Formula; Case; Theory; Remark; Initial-state Ga 2p binding-energy shift caused by the defect (one atom 1.9 Å from the defect's centre) [eV]; Initial-state In 3d binding-energy shift caused by the defect (one atom 2.3 Å from the defect's centre) [eV]; Initial-state In 3d binding-energy shift caused by the defect (one atom 2.4 Å from the defect's centre) [eV]; Initial-state O 1s binding-energy shift caused by the defect (one atom 2.7 Å from the defect's centre) [eV]; Initial-state O 1s binding-energy shift caused by the defect (one atom 2.8 Å from the defect's centre, the lower in value of 2 sorts there) [eV]; Initial-state O 1s binding-energy shift caused by the defect (one atom 2.8 Å from the defect's centre, the higher in value of 2 sorts there) [eV]
amorphous HfO2 on amorphous InGaZnO4; "O vacancy with added F (charge +1; 2.6 Å into the amorphous InGaZnO4 from the interface; nearest its centre are F at 0.0 Å, Ga at 1.9 Å and In at 2.3 Å) in a stack"; PBEsol on HSE06 geometries; "atoms' shifts narrowly missed their lab check; one small model of the interface; includes a wider rearrangement of the stack"; 0.60; 0.29; 0.38; 0.30; 0.24; 0.42